Computed values

SrCrBi (P4/nmm) by r²SCAN => site magnetic moment (max.) 4.08 Bohr magnetons, magnetization 0.00 T, Fermi-level spin polarization magnitude 0.0 %, ferromagnetic stabilization energy relative to the lowest competing magnetic order -282 meV per magnetic atom
KMn4Sb2As (P4/mmm) by GGA-PBE => volume per atom 23.4 Å^3/atom
GdPt8 (I4/mmm) by GGA-PBE => K_0 204 GPa
K2YBiSe4 (P2/m) by r2SCAN+rVV10 => volumetric mass density 4.91 g/cm³, formation energy ΔE_cp relative to the most competing phases 0 meV per atom, crystal binding energy relative to isolated atoms 3.94 eV/atom